Calculated properties

Ti2Mo2CN [I-4m2], neutral Mo interstitial, 30-atom cell by DFT (r2SCAN) → density of states within about 0.4 eV of the Fermi level 0.558 states/eV per atom
aluminum bismuth telluride (Al2Bi2Te3) [R-3m, no. 166], Br incorporated on the Te sublattice (3-fold site), 1 out of 12 by DFT (PBEsol) → density of states within about 0.4 eV of the Fermi level 0.262 states/eV per atom
AlB2-type hafnium diboride by DFT (LDA) → density of states within about 0.4 eV of the Fermi level 0.091 states/eV per atom
ordered Sn0.375Si0.125Ge0.5 [P-43m, no. 215] by DFT (PBEsol) → density of states within about 0.4 eV of the Fermi level 0.059 states/eV per atom
half-Heusler MgPtSb [F-43m], neutral Pt vacancy, 24-atom cell by vdW-DF → density of states within about 0.4 eV of the Fermi level 0.413 states/eV per atom
Zr2Hf2CN3 [Cmmm, no. 65] by DFT (r2SCAN) → density of states within about 0.4 eV of the Fermi level 0.266 states/eV per atom, energy of mixing from Hf4CN3 and Zr4CN3 in the Cmmm structure -5.414 meV/atom
lithium iron zinc arsenide (LiFe2ZnAs2) [Pmma, no. 51] by rVV10 → density of states within about 0.4 eV of the Fermi level 0.583 states/eV per atom
GeIn2Te4 [R3m, no. 160] by DFT (LDA) → density of states within about 0.4 eV of the Fermi level 0.294 states/eV per atom
tungsten vanadium sulfide (WVS4) [P-6m2, no. 187], neutral interstitial H atom, periodic cell with 24 atoms by DFT (PBE) → density of states within about 0.4 eV of the Fermi level 0.274 states/eV per atom, spin polarisation near the Fermi level -5.28 %, net spin moment of the cell 0.883 μB, largest spin moment on one atom 0.268 μB
Li2Fe2CS [P4mm] by r2SCAN+rVV10 (remark: doubtful) → density of states within about 0.4 eV of the Fermi level 0.421 states/eV per atom
C15 V2Zr [Fd-3m, no. 227] by DFT (PBEsol) → density of states within about 0.4 eV of the Fermi level 1.796 states/eV per atom
Pd8PI [P-4, no. 81] by DFT (r2SCAN) → density of states within about 0.4 eV of the Fermi level 0.485 states/eV per atom
Pt-Fe-Co compound PtFeCo6 [Fm-3m, no. 225] by DFT (PBEsol) → density of states within about 0.4 eV of the Fermi level 1.125 states/eV per atom, spin polarisation near the Fermi level -54.26 %, largest spin moment on one atom 2.723 μB
tantalum niobium carbide (Ta2NbC3) [Immm, no. 71], neutral Nb monovacancy, periodic cell with 30 atoms by DFT (PBE) → density of states within about 0.4 eV of the Fermi level 0.277 states/eV per atom
InBP2 [R3m, no. 160], neutral In monovacancy, periodic cell with 28 atoms by DFT (PBEsol) → density of states within about 0.4 eV of the Fermi level 0.174 states/eV per atom
Fe-Pt-Pd-Ni compound FePtPdNi [Pmmm, no. 47] by WC → density of states within about 0.4 eV of the Fermi level 0.928 states/eV per atom, spin polarisation near the Fermi level -48.73 %, largest spin moment on one atom 3.054 μB
Zr4Al2CN [P-3m1], neutral Al vacancy, 32-atom cell by DFT (PBEsol) → density of states within about 0.4 eV of the Fermi level 0.467 states/eV per atom
NbMo3S4Se4 [Pm] by rev-vdW-DF2 → density of states within about 0.4 eV of the Fermi level 0.335 states/eV per atom
Li-Mg-Ag compound LiMg3Ag4 [Im-3m, no. 229] by DFT (PBE) → density of states within about 0.4 eV of the Fermi level 0.325 states/eV per atom, highest zone-centre vibration of the computed cell 290.2 cm⁻¹
L12 trinickel silicide, Zn incorporated on the Si sublattice, 1 out of 8 by DFT (PBE) (remark: doubtful) → density of states within about 0.4 eV of the Fermi level 0.643 states/eV per atom, spin polarisation near the Fermi level -8.73 %, net spin moment of the cell 1.347 μB
hafnium zirconium titanium telluride (HfZr2TiTe8) [P2/m, no. 10] by PBE+D3(BJ) (remark: doubtful: the average over energy may be far from the value at the Fermi level itself, and can even change the other way) → density of states within about 0.4 eV of the Fermi level 0.359 states/eV per atom
Ti-Ta-Nb-Al compound Ti2TaNbAl12 [Pmmm, no. 47], neutral Ta-on-Ti antisite, periodic cell with 32 atoms by DFT (LDA) → density of states within about 0.4 eV of the Fermi level 0.283 states/eV per atom
AlB2-type zirconium diboride by DFT (PBE) → density of states within about 0.4 eV of the Fermi level 0.092 states/eV per atom
PtCoCu4Ni2 [P4/mmm] by BLYP → density of states within about 0.4 eV of the Fermi level 1.108 states/eV per atom, spin polarisation near the Fermi level -48.02 %, largest spin moment on one atom 1.665 μB
Mo5B2Si [Fmmm, no. 69] by DFT (LDA) → density of states within about 0.4 eV of the Fermi level 0.610 states/eV per atom
ordered In0.5Ga0.5Te [R-3m, no. 166], Ni incorporated on the In sublattice, 1 out of 7 by optB88-vdW → density of states within about 0.4 eV of the Fermi level 0.329 states/eV per atom
IrPtCu2Al8 [C222] by DFT (PBEsol) → density of states within about 0.4 eV of the Fermi level 0.394 states/eV per atom
ZrHf3C2Si2 [Pm, no. 6] by DFT (PBE) → density of states within about 0.4 eV of the Fermi level 0.275 states/eV per atom
Zn-In-Al compound ZnIn3Al6 [P1, no. 1] by DFT (PBE) (remark: doubtful) → density of states within about 0.4 eV of the Fermi level 0.404 states/eV per atom
Nb2Ta2CN3 [P3m1, no. 156] by DFT (PBEsol) → density of states within about 0.4 eV of the Fermi level 0.328 states/eV per atom
GaInAsSb [P3m1, no. 156], Sn incorporated on the Sb sublattice, doped with 25% tin, biaxially strained by +0.5% in the ordered crystal's own (0001) plane by PBE+D3(BJ) → density of states within about 0.4 eV of the Fermi level 0.190 states/eV per atom
ordered Sn0.5Ge0.5 [Pmma, no. 51] by rSCAN → density of states within about 0.4 eV of the Fermi level 0.084 states/eV per atom